{"compound": "Ce2Ir5B4", "space_group": "Fmmm", "method": "DFT (r2SCAN)", "ρλ along the worst axis [×10⁻¹⁶ Ω m²]": 38.7, "transport spin polarization Pt [%]": -44}
{"compound": "LaMnRuSi2", "space_group": "I-4m2", "method": "DFT (r2SCAN)", "electric field gradient Vzz at Si [×10²¹ V/m²]": 2.92, "asymmetry parameter η of the Si EFG tensor": 0.09}
{"compound": "NdTiGe", "space_group": "P4/nmm", "method": "DFT (r2SCAN)", "mean atoms-in-molecules (AIM) basin volume for Nd [Å^3]": 23.9, "mean atoms-in-molecules (AIM) basin volume for Ti [Å^3]": 14.2, "mean atoms-in-molecules (AIM) basin volume for Ge [Å^3]": 30.1}
{"compound": "BaInGa2Sn", "space_group": "Imm2", "method": "DFT (r2SCAN)", "interband imaginary permittivity ε″ at 3 eV": 16, "interband imaginary permittivity ε″ at 5 eV": 4.7}
{"compound": "Ce2OCl3", "space_group": "C2/m", "method": "r²SCAN+U", "Cl 3p orbital occupancy per atom": 5.4, "chlorine 3p band centre (filled states only, valence band top at zero) [eV]": -5.24}
{"compound": "AgSc5S8", "space_group": "F-43m", "method": "r²SCAN shifted to the HSE06 gap", "long-wavelength index of refraction": 2.52, "ion-clamped dielectric constant": 6.34, "real part of the complex refractive index at 589 nm": 2.73, "direct absorption edge (α = 1 μm⁻¹) [eV]": 2.66, "calculated blueshift of the absorption onset from the bandgap [eV]": 0.25, "direct absorption edge (α = 10 μm⁻¹) [eV]": 3.41}
{"compound": "cesium europium bromide (CsEuBr3)", "space_group": "Pnma", "method": "r²SCAN+rVV10", "K/μ": 2.58, "longitudinal speed of sound [km/s]": 2.60, "shear-wave speed cs [km/s]": 1.31, "average sound velocity [km/s]": 1.47, "Debye temperature [K]": 129, "minimum lattice thermal conductivity [W/mK]": 0.25}
{"compound": "Sr2Rh4ZnSb3", "space_group": "P-4m2", "method": "DFT (r2SCAN)", "heat of formation [eV/atom]": -0.75}